Simulation summary

clean a-InGaZnO₄ slab, surface In atom (bonded to 3 O, and to C of the adsorbate; 0.6 Å below the adsorbate-free surface's top heavy atom) beside reacted AlMe3 (split into C2H6Al (on O and Zn) and CH3 (on In)), coverage 0.86 per nm² by r2SCAN ΔSCF on r2SCAN+rVV10 geometries (remark: its lab check passed, but had no case like this; one small patch, and a learned potential made the glass; its calibration, in a metal, may not carry over; other products may be lower) => core-level In 3d5/2 binding energy (from the vacuum level of the adsorbate-free surface, calibrated to one measured line) 450.07 eV
amorphous SiO2 with 4.1 OH per nm², (cyclopentadienyl)tris(dimethylamido)hafnium adsorbed on a full inhibitor layer of (dimethylamino)trimethylsilane (bound by SiMe3(NMe2) + H* → SiC3H9* + C2H7N; 2.8 per nm²), 1.45 nm² cell by transition-state theory on r2SCAN+rVV10 (remark: not checked against measurements; one patch of a glass that a learned potential made; the slab has a lower form; with estimated vibrations) => log10 of the rate constant of molecular desorption in s⁻¹ (150 °C) 12.9